First-principles data

1T-vanadium ditelluride
functional: DFT-PBEsol
remark: without LO-TO splitting
top optical phonon: 292 cm-1

In2TeS (Ima2)
functional: PET-MAD-S 1.6 (machine-learned potential)
remark: without LO-TO splitting
top optical phonon: 296 cm-1

rhombohedral PtNi<sub>3</sub>Al<sub>4</sub> (R3, No. 146)
functional: PET-OMat-S (machine-learned potential)
remark: without LO-TO splitting
top optical phonon: 382 cm-1

MoPt (P-6m2), -1% biaxial strain in the (0001) plane
functional: PET-OMat-S (machine-learned potential)
remark: without LO-TO splitting
top optical phonon: 206 cm-1

1T-HfSe2 (P-3m1), +2.4% shear strain between [11-20] and [0001]
functional: rev-vdW-DF2
remark: without LO-TO splitting
top optical phonon: 210 cm-1

ordered Zn<sub>0.5</sub>Hg<sub>0.5</sub>Br<sub>2</sub>, isolated sheet
functional: PET-MAD-S 1.6 (machine-learned potential)
remark: without LO-TO splitting
top optical phonon: 178 cm-1

orthorhombic TiSiO<sub>4</sub> (titanium orthosilicate) (Cmmm, No. 65)
functional: revPBE
remark: without LO-TO splitting
top optical phonon: 821 cm-1

F6 K2 Th1 (P-62m)
functional: DFT-PBEsol
remark: without LO-TO splitting
top optical phonon: 442 cm-1